DFT results

DFT-r2SCAN predicts that an O atom (bonded to 3 Ga and 1 Zn; to 2 Ga and 2 Zn without the defect; 2.46 Å from the defect) at interstitial H (charge -1; as H on metal; nearest metals Ga at 1.6 Å, Ga at 2.4 Å, Ga at 2.9 Å, Ga at 3.0 Å and Zn at 3.1 Å) in amorphous Ga-Zn oxide (Ga:Zn = 5:1) (remark: such values missed their lab check; a learned potential made the glass; usually not the lowest form at this charge) has a ¹⁷O quadrupolar coupling constant C_Q of -4.18 MHz and an asymmetry ηQ of the quadrupole coupling tensor of 0.51.
DFT-r2SCAN predicts that an O atom (bonded to 1 Ga and 2 Zn; 3.54 Å from the defect) at interstitial H (charge +1; as a hydroxyl; nearest metals Ga at 2.4 Å, Ga at 2.5 Å, Zn at 2.9 Å, Zn at 3.1 Å and Ga at 3.2 Å) in amorphous InGaZnO4 with a low mass density of 5.24 g cm⁻³ (remark: such values missed their lab check; a learned potential made the glass) has a ¹⁷O quadrupolar coupling constant C_Q of -4.86 MHz and an asymmetry ηQ of the quadrupole coupling tensor of 0.74.
HSE06 on r2SCAN geometries gives an O atom (bonded to 3 Ga; 2.26 Å from the defect) at interstitial H (charge +1; as a hydroxyl; nearest metals Ga at 2.3 Å, Ga at 2.3 Å, Ga at 2.8 Å, Ga at 2.8 Å and Ga at 3.2 Å) in non-crystalline Ga2O3 (remark: such values missed their lab check; a learned potential made the glass) a ¹⁷O quadrupolar coupling constant C_Q of 3.81 MHz.
LAK on r2SCAN geometries predicts that an O atom (bonded to 3 In and 1 Zn at 2.13 to 2.25 Å) in amorphous In-Ga-Zn oxide (In:Ga:Zn = 10:1:1) (defect-free, quenched sample 1) (remark: such values missed their lab check; a learned potential made the glass) has a ¹⁷O quadrupolar coupling constant C_Q of 1.87 MHz.
LAK on r2SCAN geometries gives an O atom (bonded to 1 In and 3 Zn; 2.70 Å from the defect) at interstitial H (charge -1; as a hydroxyl; nearest metals Zn at 2.0 Å, Zn at 2.2 Å, Zn at 2.6 Å, In at 2.6 Å and Zn at 2.7 Å) in amorphous indium-zinc oxide (1:3 In:Zn) (remark: such values missed their lab check; a learned potential made the glass; it may ionize in a larger cell; metals trap two of the electrons, and in HSE06 such forms are almost never as stable as charge +1) a ¹⁷O quadrupolar coupling constant C_Q of 1.42 MHz.
DFT-r2SCAN gives an O atom (bonded to 2 In and 2 Zn; 3.31 Å from the defect) at interstitial H (charge +1; as a hydroxyl; nearest metals In at 2.5 Å, In at 2.7 Å, In at 2.7 Å, Zn at 2.8 Å and Zn at 3.0 Å) in amorphous In-Ga-Zn-O (In:Ga:Zn = 5:1:6) (remark: such values missed their lab check; a learned potential made the glass; the sign means little, as η is near 1) a ¹⁷O quadrupolar coupling constant C_Q of -1.96 MHz and an asymmetry ηQ of the quadrupole coupling tensor of 0.94.
DFT-r2SCAN predicts that an O atom (bonded to 2 Ga and 1 Zn; 1.58 Å from the defect) at an O vacancy holding two H (charge +2; as one H on metal and a hydroxyl; the missing O was bonded to 1 In and 2 Ga; nearest metals Ga at 1.6 Å, Ga at 2.0 Å, In at 2.6 Å, Ga at 3.2 Å and Ga at 3.3 Å) in amorphous In-Ga-Zn-O (In:Ga:Zn = 1:4:1) (remark: such values missed their lab check; a learned potential made the glass) has a ¹⁷O quadrupolar coupling constant C_Q of 3.81 MHz and an asymmetry ηQ of the quadrupole coupling tensor of 0.29.
HSE06 on r2SCAN geometries gives an O atom (bonded to 4 Zn; 2.69 Å from the defect) at an O vacancy (charge +2; the missing O was bonded to 1 Ga and 3 Zn; nearest metals Zn at 2.3 Å, Zn at 2.4 Å, Ga at 2.7 Å, Zn at 2.7 Å and Zn at 3.2 Å) in amorphous gallium-zinc oxide (1:5 Ga:Zn) (remark: such values missed their lab check; a learned potential made the glass) a ¹⁷O quadrupolar coupling constant C_Q of -2.05 MHz.